Q: What does RPBE give for a nanosheet of Cl2 In1 Te2 Y1 (remark: doubtful)?
A: The valence band maximum below the vacuum level is 5.70 eV.

Task: estimate the DFT (r2SCAN) result for a sheet of HfZrSiGeTe8 (+1% uniaxial strain along a shortest lattice vector) (remark: doubtful).
Answer: valence band maximum below the vacuum level 5.08 eV

Q: What does SCAN give for a nanosheet of Hf2 S1 Se3 (under an in-plane biaxial strain of +3%)?
A: The valence band maximum below the vacuum level is 6.29 eV.

Task: estimate the DFT (PBEsol) result for a nanosheet of Hf1 Pt1 S2 Te2 (uniaxially strained in-plane by +3%, normal to a shortest lattice vector) (remark: doubtful).
Answer: valence band maximum below the vacuum level 3.92 eV

Q: What does DFT (PBEsol) give for a nanosheet of Se1 Te1 W1 (remark: doubtful)?
A: The valence band maximum below the vacuum level is 5.33 eV.

Task: estimate the WC result for a nanosheet of Bi1 Sb5 Te9 (uniaxial strain of +2% parallel to the shortest primitive vector, no Poisson relaxation).
Answer: valence band maximum below the vacuum level 5.02 eV

Task: estimate the DFT (PBE) result for a nanosheet of cadmium diiodide.
Answer: valence band maximum below the vacuum level 6.52 eV

Q: What does DFT-LDA give for a nanosheet of Bi2 Sn1 Te4?
A: The valence band maximum below the vacuum level is 5.23 eV.

Q: What does HSE06@PBE give for a nanosheet of Br1 Hf2 I1 N2 (remark: doubtful)?
A: The valence band maximum below the vacuum level is 5.91 eV.

Q: What does DFT-LDA give for a sheet of InBr?
A: The valence band maximum below the vacuum level is 5.06 eV.

Q: What does revPBE+D3(BJ) give for a sheet of Sb2Se3?
A: The valence band maximum below the vacuum level is 5.03 eV.

Task: estimate the DFT (PBEsol) result for a nanosheet of Re1 S4 V1 (under an in-plane biaxial strain of -1%).
Answer: valence band maximum below the vacuum level 5.73 eV

Q: What does DFT (PBEsol) give for a nanosheet of Bi1 Ge1 Sb1 Te4 (uniaxially strained in-plane by -2%, normal to a shortest lattice vector) (remark: doubtful)?
A: The valence band maximum below the vacuum level is 5.17 eV.

Task: estimate the DFT (PBEsol) result for a nanosheet of Cr1 Ge2 Mo1 Te6 (under an in-plane biaxial strain of -1%).
Answer: valence band maximum below the vacuum level 4.97 eV

Task: estimate the HSE06@PBE result for a nanosheet of As4 S3 Se3 (under an in-plane biaxial strain of +1%) (remark: doubtful).
Answer: valence band maximum below the vacuum level 5.69 eV

Q: What does vdW-DF2 give for a nanosheet of S1 Se1 Sn1 (uniaxially strained in-plane by +0.75%, normal to a shortest lattice vector) (remark: doubtful)?
A: The valence band maximum below the vacuum level is 6.87 eV.

Task: estimate the rev-vdW-DF2 result for a sheet of SnBi2Se4 (remark: doubtful).
Answer: valence band maximum below the vacuum level 5.15 eV

Q: What does DFT (r2SCAN) give for a nanosheet of Ge1 S1 Se1 (remark: doubtful)?
A: The valence band maximum below the vacuum level is 5.99 eV.

Task: estimate the DFT (r2SCAN) result for a sheet of Mo2SSe3 (+3.2% uniaxial strain along a shortest lattice vector) (remark: doubtful).
Answer: valence band maximum below the vacuum level 5.52 eV

Q: What does DFT (PBEsol) give for a sheet of GeBi2Te4 (+0.5% uniaxial strain in its plane, at right angles to a shortest lattice vector) (remark: doubtful)?
A: The valence band maximum below the vacuum level is 4.69 eV.

Q: What does DFT (PBEsol) give for a sheet of SnSe2 (on the lattice of PtSe2)?
A: The valence band maximum below the vacuum level is 5.68 eV.

Task: estimate the DFT (PBE) result for a sheet of GaSe.
Answer: valence band maximum below the vacuum level 5.83 eV

Task: estimate the DFT (PBEsol) result for a nanosheet of S1 Se1 Ti1 (in the unit cell of ZrSSe).
Answer: valence band maximum below the vacuum level 5.86 eV

Task: estimate the DFT (PBEsol) result for a nanosheet of Hf1 Se1 Te1 (under an in-plane biaxial strain of +3%) (remark: doubtful).
Answer: valence band maximum below the vacuum level 4.80 eV

Q: What does revPBE give for a sheet of ZnBi2Te4?
A: The valence band maximum below the vacuum level is 5.04 eV.

Task: estimate the DFT-LDA result for a sheet of AgCuI2.
Answer: valence band maximum below the vacuum level 5.12 eV

Q: What does PBE+D3(BJ) give for a nanosheet of plumbous oxide (uniaxial strain εxx = +2%, x ∥ shortest lattice vector)?
A: The valence band maximum below the vacuum level is 4.80 eV.

Q: What does PBE0@PBE give for a sheet of BiSbSe3?
A: The valence band maximum below the vacuum level is 6.26 eV.

Q: What does DFT (PBE) give for a nanosheet of Mo1 Se4 W1?
A: The valence band maximum below the vacuum level is 5.22 eV.

Q: What does hybrid DFT (HSE06) give for a nanosheet of Ge1 Hg1 Te2 (remark: doubtful)?
A: The valence band maximum below the vacuum level is 5.17 eV.

Task: estimate the HSEsol result for a nanosheet of tungsten sulfide selenide (remark: doubtful).
Answer: valence band maximum below the vacuum level 5.53 eV

Task: estimate the DFT (r2SCAN) result for a nanosheet of Hf2 S3 Te3 (under an in-plane biaxial strain of +1%) (remark: doubtful).
Answer: valence band maximum below the vacuum level 4.67 eV